{"compound": "ordered Hf0.5Zr0.5O2", "space_group": "No. 7", "system": "F–H defect pair (F_O–H_i), ordered phase of the alloy, minimum-energy defect configuration at each q", "method": "DFT-HSE06", "remark": "not checked against measurements", "ε(0/-2) − E_VBM at ΔV/V = -1.5% (hydrostatic) [eV]": 5.128, "ε(0/-2) − E_VBM at ΔV/V = +1.5% (hydrostatic) [eV]": 5.049, "CTL (0/-2) referenced to the valence band edge, +2% in-plane biaxial strain on (001) [eV]": 5.066, "Fermi level above EV at which the stable charge state changes between 0 and -2, at -1% strain under uniaxial stress along [100] [eV]": 5.064, "Fermi level above EV at which the stable charge state changes between 0 and -2, at +1% strain under uniaxial stress along [100] [eV]": 5.103}
{"compound": "α-quartz SiO2", "space_group": "No. 154", "system": "C interstitial, ground-state structure at each charge state q", "method": "DFT-HSE06", "remark": "the supercell may bias an open shell's anisotropy; not checked against measurements", "ε(-1/-2) − E_VBM at ΔV/V = -1.5% (hydrostatic) [eV]": 6.880, "ε(-1/-2) − E_VBM at ΔV/V = +1.5% (hydrostatic) [eV]": 6.879, "CTL (-1/-2) referenced to the valence band edge, -2% in-plane biaxial strain on (001) [eV]": 6.912, "CTL (-1/-2) referenced to the valence band edge, +2% in-plane biaxial strain on (001) [eV]": 6.837, "CTL (-1/-2) from the valence band edge at -1% strain, [100] uniaxial loading, most favourable orientation [eV]": 6.891, "CTL (-1/-2) from the valence band edge at +1% strain, [100] uniaxial loading, most favourable orientation [eV]": 6.853}
{"compound": "beta-Si3N4", "space_group": "P63/m", "system": "Cd on Si's site, in its lowest form at each charge", "method": "DFT-HSE06", "remark": "the spin is unsure; the supercell may bias an open shell's anisotropy; not checked against measurements", "ε(0/-1) − E_VBM at ΔV/V = -1.5% (hydrostatic) [eV]": 0.709, "ε(0/-1) − E_VBM at ΔV/V = +1.5% (hydrostatic) [eV]": 0.710, "CTL (0/-1) referenced to the valence band edge, -2% in-plane biaxial strain on (001) [eV]": 0.727, "CTL (0/-1) referenced to the valence band edge, +2% in-plane biaxial strain on (001) [eV]": 0.701, "CTL (0/-1) from the valence band edge at -1% strain, [100] uniaxial loading, most favourable orientation [eV]": 0.710, "CTL (0/-1) from the valence band edge at +1% strain, [100] uniaxial loading, most favourable orientation [eV]": 0.746}
{"compound": "4H-SiC", "system": "Ru dopant on a Si site, ground-state structure at each charge state q", "method": "DFT-HSE06", "remark": "not checked against measurements", "ε(+1/0) − E_VBM at ΔV/V = -1.5% (hydrostatic) [eV]": 0.718, "ε(+1/0) − E_VBM at ΔV/V = +1.5% (hydrostatic) [eV]": 0.686, "CTL (+1/0) referenced to the valence band edge, -2% in-plane biaxial strain on (001) [eV]": 0.656, "CTL (+1/0) referenced to the valence band edge, +2% in-plane biaxial strain on (001) [eV]": 0.584, "CTL (+1/0) from the valence band edge at -1% strain, [100] uniaxial loading, most favourable orientation [eV]": 0.650, "CTL (+1/0) from the valence band edge at +1% strain, [100] uniaxial loading, most favourable orientation [eV]": 0.665}
{"compound": "MgO", "space_group": "Fm-3m", "system": "vacancy of O, in its lowest form at each charge", "method": "DFT-HSE06", "remark": "the supercell may bias an open shell's anisotropy; not checked against measurements", "ε(+2/+1) − E_VBM at ΔV/V = -1.5% (hydrostatic) [eV]": 2.517, "ε(+2/+1) − E_VBM at ΔV/V = +1.5% (hydrostatic) [eV]": 2.628, "CTL (+2/+1) referenced to the valence band edge, -2% in-plane biaxial strain on (001) [eV]": 2.420, "CTL (+2/+1) referenced to the valence band edge, +2% in-plane biaxial strain on (001) [eV]": 2.647, "Fermi level above EV at which the stable charge state changes between +2 and +1, at -1% strain under uniaxial stress along [110] [eV]": 2.518, "Fermi level above EV at which the stable charge state changes between +2 and +1, at +1% strain under uniaxial stress along [110] [eV]": 2.553}
{"compound": "C", "space_group": "No. 227", "system": "vacancy–H defect pair (Va_C–H_i), ground-state structure at each charge state q", "method": "DFT-HSE06", "ε(0/-1) − E_VBM at ΔV/V = -1.5% (hydrostatic) [eV]": 2.338, "ε(0/-1) − E_VBM at ΔV/V = +1.5% (hydrostatic) [eV]": 2.370, "(0/-1) transition level above the valence band maximum under -2% biaxial (001) in-plane strain, for the lowest-energy orientation [eV]": 2.256, "(0/-1) transition level above the valence band maximum under +2% biaxial (001) in-plane strain, for the lowest-energy orientation [eV]": 2.217, "CTL (0/-1) from the valence band edge at -1% strain, [110] uniaxial loading, most favourable orientation [eV]": 2.311, "CTL (0/-1) from the valence band edge at +1% strain, [110] uniaxial loading, most favourable orientation [eV]": 2.303}
{"compound": "Si", "system": "C–O defect pair (C_i–O_i), ground-state structure at each charge state q", "method": "DFT-HSE06", "ε(+1/0) − E_VBM at ΔV/V = -1.5% (hydrostatic) [eV]": 0.354, "ε(+1/0) − E_VBM at ΔV/V = +1.5% (hydrostatic) [eV]": 0.377, "(+1/0) transition level above the valence band maximum under -2% biaxial (001) in-plane strain, for the lowest-energy orientation [eV]": 0.201, "(+1/0) transition level above the valence band maximum under +2% biaxial (001) in-plane strain, for the lowest-energy orientation [eV]": 0.187, "CTL (+1/0) from the valence band edge at -1% strain, [110] uniaxial loading, most favourable orientation [eV]": 0.280, "CTL (+1/0) from the valence band edge at +1% strain, [110] uniaxial loading, most favourable orientation [eV]": 0.323}
{"compound": "theta-Al2O3", "space_group": "C2/m", "system": "Mg on Al's site, in its lowest form at each charge", "method": "DFT-HSE06", "remark": "the supercell may bias an open shell's anisotropy; not checked against measurements", "ε(0/-1) − E_VBM at ΔV/V = -1.5% (hydrostatic) [eV]": 0.561, "ε(0/-1) − E_VBM at ΔV/V = +1.5% (hydrostatic) [eV]": 0.590, "CTL (0/-1) referenced to the valence band edge, -2% in-plane biaxial strain on (001) [eV]": 0.552, "CTL (0/-1) referenced to the valence band edge, +2% in-plane biaxial strain on (001) [eV]": 0.593, "Fermi level above EV at which the stable charge state changes between 0 and -1, at -1% strain under uniaxial stress along [100] [eV]": 0.569, "Fermi level above EV at which the stable charge state changes between 0 and -1, at +1% strain under uniaxial stress along [100] [eV]": 0.580}
{"compound": "AlN", "system": "B–vacancy defect pair (B_Al–Va_N), ground-state structure at each charge state q", "method": "DFT-HSE06", "remark": "not checked against measurements", "ε(+1/0) − E_VBM at ΔV/V = -1.5% (hydrostatic) [eV]": 4.622, "ε(+1/0) − E_VBM at ΔV/V = +1.5% (hydrostatic) [eV]": 4.632, "CTL (+1/0) referenced to the valence band edge, -2% in-plane biaxial strain on (001) [eV]": 4.726, "CTL (+1/0) from the valence band edge at -1% strain, [100] uniaxial loading, most favourable orientation [eV]": 4.654, "CTL (+1/0) from the valence band edge at +1% strain, [100] uniaxial loading, most favourable orientation [eV]": 4.594}
{"compound": "cubic Sc2O3", "space_group": "Ia-3", "system": "vacancy of Sc, in its lowest form at each charge", "method": "DFT-HSE06", "remark": "the supercell may bias an open shell's anisotropy; its two charges lie on unlike sites or axes; not checked against measurements", "ε(0/-3) − E_VBM at ΔV/V = -1.5% (hydrostatic) [eV]": 1.823, "ε(0/-3) − E_VBM at ΔV/V = +1.5% (hydrostatic) [eV]": 1.751, "(0/-3) transition level above the valence band maximum under -2% biaxial (001) in-plane strain, for the lowest-energy orientation [eV]": 1.805, "(0/-3) transition level above the valence band maximum under +2% biaxial (001) in-plane strain, for the lowest-energy orientation [eV]": 1.675, "CTL (0/-3) from the valence band edge at -1% strain, [110] uniaxial loading, most favourable orientation [eV]": 1.803, "CTL (0/-3) from the valence band edge at +1% strain, [110] uniaxial loading, most favourable orientation [eV]": 1.766}
{"compound": "ZnO", "system": "N dopant on an O site, ground-state structure at each charge state q", "method": "DFT-HSE06", "remark": "not checked against measurements", "ε(0/-1) − E_VBM at ΔV/V = -1.5% (hydrostatic) [eV]": 1.418, "ε(0/-1) − E_VBM at ΔV/V = +1.5% (hydrostatic) [eV]": 1.433, "CTL (0/-1) referenced to the valence band edge, -2% in-plane biaxial strain on (001) [eV]": 1.427, "CTL (0/-1) referenced to the valence band edge, +2% in-plane biaxial strain on (001) [eV]": 1.535, "CTL (0/-1) from the valence band edge at -1% strain, [100] uniaxial loading, most favourable orientation [eV]": 1.411, "CTL (0/-1) from the valence band edge at +1% strain, [100] uniaxial loading, most favourable orientation [eV]": 1.427}
{"compound": "bixbyite In2O3", "space_group": "Ia-3", "system": "C on O's site next to C on O's site, in its lowest form at each charge", "method": "DFT-HSE06", "remark": "not checked against measurements", "ε(+4/+2) − E_VBM at ΔV/V = -1.5% (hydrostatic) [eV]": 1.445, "ε(+4/+2) − E_VBM at ΔV/V = +1.5% (hydrostatic) [eV]": 1.632, "(+4/+2) transition level above the valence band maximum under -2% biaxial (001) in-plane strain, for the lowest-energy orientation [eV]": 1.285, "(+4/+2) transition level above the valence band maximum under +2% biaxial (001) in-plane strain, for the lowest-energy orientation [eV]": 1.575, "CTL (+4/+2) from the valence band edge at -1% strain, [110] uniaxial loading, most favourable orientation [eV]": 1.485, "CTL (+4/+2) from the valence band edge at +1% strain, [110] uniaxial loading, most favourable orientation [eV]": 1.556}
{"compound": "rhombohedral LaAlO3", "space_group": "R-3c", "system": "F on O's site next to interstitial H, in its lowest form at each charge", "method": "DFT-HSE06", "remark": "rough, as the host's stress is far from linear; the pair may not be bound; not checked against measurements", "ε(+2/0) − E_VBM at ΔV/V = -1.5% (hydrostatic) [eV]": 3.887, "ε(+2/0) − E_VBM at ΔV/V = +1.5% (hydrostatic) [eV]": 3.820, "CTL (+2/0) referenced to the valence band edge, +2% in-plane biaxial strain on (001) [eV]": 3.654}
{"compound": "hafnon (HfSiO4)", "system": "hafnium–oxygen divacancy (Va_Hf–Va_O), ground-state structure at each charge state q", "method": "DFT-HSE06", "remark": "the supercell may bias an open shell's anisotropy; not checked against measurements", "ε(-2/-3) − E_VBM at ΔV/V = -1.5% (hydrostatic) [eV]": 4.775, "ε(-2/-3) − E_VBM at ΔV/V = +1.5% (hydrostatic) [eV]": 4.815, "CTL (-2/-3) referenced to the valence band edge, -2% in-plane biaxial strain on (001) [eV]": 4.788, "CTL (-2/-3) referenced to the valence band edge, +2% in-plane biaxial strain on (001) [eV]": 4.792, "CTL (-2/-3) from the valence band edge at -1% strain, [100] uniaxial loading, most favourable orientation [eV]": 4.816, "CTL (-2/-3) from the valence band edge at +1% strain, [100] uniaxial loading, most favourable orientation [eV]": 4.819}
{"compound": "beta-Ga2O3", "space_group": "No. 12", "system": "C–H defect pair (C_O–H_i), ground-state structure at each charge state q", "method": "DFT-HSE06", "remark": "its two charges lie on unlike sites or axes; not checked against measurements", "ε(+1/-1) − E_VBM at ΔV/V = -1.5% (hydrostatic) [eV]": 2.627, "ε(+1/-1) − E_VBM at ΔV/V = +1.5% (hydrostatic) [eV]": 2.629, "CTL (+1/-1) referenced to the valence band edge, +2% in-plane biaxial strain on (001) [eV]": 2.701, "Fermi level above EV at which the stable charge state changes between +1 and -1, at -1% strain under uniaxial stress along [100] [eV]": 2.587, "Fermi level above EV at which the stable charge state changes between +1 and -1, at +1% strain under uniaxial stress along [100] [eV]": 2.664}
{"compound": "GaN", "system": "Ru interstitial, ground-state structure at each charge state q", "method": "DFT-HSE06", "remark": "the spin is unsure; not checked against measurements", "ε(+2/0) − E_VBM at ΔV/V = -1.5% (hydrostatic) [eV]": 2.648, "ε(+2/0) − E_VBM at ΔV/V = +1.5% (hydrostatic) [eV]": 2.499, "CTL (+2/0) referenced to the valence band edge, -2% in-plane biaxial strain on (001) [eV]": 2.490, "CTL (+2/0) referenced to the valence band edge, +2% in-plane biaxial strain on (001) [eV]": 2.490, "CTL (+2/0) from the valence band edge at -1% strain, [100] uniaxial loading, most favourable orientation [eV]": 2.518, "CTL (+2/0) from the valence band edge at +1% strain, [100] uniaxial loading, most favourable orientation [eV]": 2.542}